At the r²SCAN with a full core hole level, an O atom (of a hydroxyl; neighbours Zn at 2.08 Å (which has 4 O), Ga at 2.13 Å (5 O), In at 2.18 Å (5 O); H at 0.974 Å; 0.97 Å from the defect) at interstitial H (charge +1; as a hydroxyl; nearest metals Zn at 2.5 Å, Ga at 2.5 Å, In at 2.6 Å, In at 3.4 Å and In at 3.4 Å) in amorphous InGaZnO4 (a-InGaZnO4) (remark: such values missed their lab check; a learned potential made the glass) shows a chemical shift of the O K absorption edge onset vs. the same atom with the defect absent of 2.21 eV and a shift in the center of gravity of the O K-edge absorption relative to the same atom without the defect of 0.40 eV.
According to LAK with a full core hole on r²SCAN geometries, an O atom (neighbours Ga at 1.89 Å (which has 4 O), Zn at 1.97 Å (5 O), Zn at 2.06 Å (4 O), In at 2.63 Å (6 O); 2.02 Å from the defect) at an O vacancy (charge +2; the missing O was bonded to 2 In and 2 Zn; nearest metals Zn at 2.0 Å, In at 2.4 Å, In at 2.4 Å, Zn at 3.0 Å and Ga at 3.4 Å) in amorphous In-Ga-Zn-O (In:Ga:Zn = 1:1:2) (remark: such values missed their lab check; a learned potential made the glass; includes a lasting rearrangement of the glass) has a chemical shift of the O K absorption edge onset vs. the same atom with the defect absent of -0.50 eV and a shift in the center of gravity of the O K-edge absorption relative to the same atom without the defect of -0.04 eV.
According to r²SCAN with a full core hole, an O atom (neighbours Ga at 1.89 Å (which has 4 O), In at 2.05 Å (4 O), In at 2.10 Å (5 O); 2.53 Å from the defect) at an O vacancy (charge +2; the missing O was bonded to 3 In and 1 Ga; nearest metals In at 2.2 Å, Ga at 2.3 Å, In at 2.5 Å, In at 2.6 Å and Ga at 3.8 Å) in a-InGaO (In:Ga = 1:1) (remark: such values missed their lab check; a learned potential made the glass) has a chemical shift of the O K absorption edge onset vs. the same atom with the defect absent of -0.16 eV and a shift in the center of gravity of the O K-edge absorption relative to the same atom without the defect of -0.29 eV.
According to r²SCAN with a full core hole, an O atom (neighbours In at 2.04 Å (which has 5 O), In at 2.04 Å (5 O), In at 2.13 Å (6 O); 2.35 Å from the defect) at an O vacancy (charge +2; the missing O was bonded to 3 In and 1 Zn; nearest metals In at 2.3 Å, In at 2.7 Å, Zn at 2.7 Å, In at 2.8 Å and In at 3.4 Å) in amorphous In-Ga-Zn-O (In:Ga:Zn = 5:1:3) (remark: such values missed their lab check; a learned potential made the glass; includes a lasting rearrangement of the glass) has a chemical shift of the O K absorption edge onset vs. the same atom with the defect absent of -0.38 eV and a shift in the center of gravity of the O K-edge absorption relative to the same atom without the defect of 0.34 eV.
According to r²SCAN with half a core hole, an O atom (neighbours In at 2.06 Å (which has 4 O), In at 2.21 Å (4 O), In at 2.24 Å (5 O); 2.84 Å from the defect) at an O vacancy (charge 0; the missing O was bonded to 3 In; nearest metals In at 1.7 Å, In at 2.0 Å, In at 2.6 Å, In at 3.8 Å and In at 3.8 Å) in amorphous In2O3 (remark: such values missed their lab check; a learned potential made the glass; it may ionize in a larger cell) has a chemical shift of the O K absorption edge onset vs. the same atom with the defect absent of -0.89 eV and a shift in the center of gravity of the O K-edge absorption relative to the same atom without the defect of -0.17 eV.
According to r²SCAN with a full core hole, an O atom (neighbours Ga at 1.84 Å (which has 4 O), Ga at 1.89 Å (4 O), In at 2.17 Å (5 O); 2.66 Å from the defect) at an O vacancy (charge 0; the missing O was bonded to 3 Ga; nearest metals Ga at 1.6 Å, Ga at 1.6 Å, Ga at 2.4 Å, Ga at 3.2 Å and Zn at 3.4 Å) in amorphous In-Ga-Zn-O (In:Ga:Zn = 1:2:1) (remark: such values missed their lab check; a learned potential made the glass) has a chemical shift of the O K absorption edge onset vs. the same atom with the defect absent of -0.23 eV and a shift in the center of gravity of the O K-edge absorption relative to the same atom without the defect of 0.06 eV.
According to LAK with a full core hole on r²SCAN geometries, the O atom (of those within 4 Å) whose 1s level changes most at an O vacancy (charge +2) in a-InGaO (In:Ga = 3:1) (remark: such values missed their lab check; a learned potential made the glass; some sites include a lasting rearrangement of the glass) has an average defect-induced shift in the oxygen K-edge absorption onset over the 5 sites with 2 In and 1 Ga bonded neighbours, each referenced to the same atom without the defect of -0.20 eV, an average defect-induced shift in the oxygen K-edge absorption onset over the 4 sites with 3 In and 1 Ga bonded neighbours, each referenced to the same atom without the defect of -0.07 eV, a shift of the onset of the O K-edge absorption (relative to the same atom without the defect, mean over the 4 sites where it's bonded to 4 In) of -0.27 eV, an O K-edge absorption centroid shift relative to the same atom without the defect, averaged over 16 sites of -0.08 eV, a defect-induced shift of the O K-edge XAS centroid for the same atom (lowest of 16 sites) of -0.44 eV and a shift in the centre of gravity of the O K-edge absorption with respect to the same atom in the absence of the defect, maximum across 16 sites of 0.38 eV.
At the r²SCAN with a full core hole level, an O atom (neighbours In at 2.06 Å (which has 5 O), In at 2.12 Å (5 O), In at 2.14 Å (5 O); 2.24 Å from the defect) at an O vacancy (charge +2; the missing O was bonded to 4 In; nearest metals In at 2.3 Å, In at 2.3 Å, In at 2.5 Å, In at 2.6 Å and Ga at 3.7 Å) in amorphous In-Ga-Zn oxide (In:Ga:Zn = 4:1:1) (remark: such values missed their lab check; a learned potential made the glass) shows a chemical shift of the O K absorption edge onset vs. the same atom with the defect absent of 0.00 eV and a shift in the center of gravity of the O K-edge absorption relative to the same atom without the defect of -0.15 eV.
According to LAK with a full core hole on r²SCAN geometries, an O atom (neighbours Zn at 1.97 Å (which has 4 O), Zn at 2.00 Å (4 O), Zn at 2.05 Å (4 O), Zn at 2.16 Å (4 O); 1.97 Å from the defect) at an O vacancy (charge +2; the missing O was bonded to 2 In and 2 Zn; nearest metals Zn at 1.8 Å, Zn at 2.4 Å, In at 2.6 Å, Zn at 2.6 Å and In at 2.7 Å) in a-InZnO (In:Zn = 1:3) (remark: such values missed their lab check; a learned potential made the glass) has a chemical shift of the O K absorption edge onset vs. the same atom with the defect absent of -0.41 eV and a shift in the center of gravity of the O K-edge absorption relative to the same atom without the defect of -0.26 eV.
According to r²SCAN with a full core hole, an O atom (neighbours Ga at 1.77 Å (which has 4 O), Ga at 1.94 Å (3 O), Ga at 1.95 Å (6 O); 3.23 Å from the defect) at an O vacancy (charge 0; the missing O was bonded to 3 Ga; nearest metals Ga at 1.7 Å, Ga at 1.9 Å, Ga at 3.1 Å, Ga at 3.2 Å and Ga at 3.7 Å) in amorphous Ga2O3 (remark: such values missed their lab check; a learned potential made the glass; includes a lasting rearrangement of the glass) has a chemical shift of the O K absorption edge onset vs. the same atom with the defect absent of -0.51 eV and a shift in the center of gravity of the O K-edge absorption relative to the same atom without the defect of 0.09 eV.
At the LAK with a full core hole on r²SCAN geometries level, an O atom (of a hydroxyl; neighbours Ga at 1.99 Å (which has 4 O), Zn at 2.03 Å (4 O), Zn at 2.15 Å (4 O); H at 0.969 Å; 0.97 Å from the defect) at interstitial H (charge +1; as a hydroxyl; nearest metals Ga at 2.4 Å, Zn at 2.4 Å, Zn at 2.6 Å, Ga at 3.2 Å and Zn at 3.4 Å) in amorphous In-Ga-Zn-O (In:Ga:Zn = 1:3:6) (remark: such values missed their lab check; a learned potential made the glass) shows a chemical shift of the O K absorption edge onset vs. the same atom with the defect absent of 1.36 eV and a shift in the center of gravity of the O K-edge absorption relative to the same atom without the defect of 0.68 eV.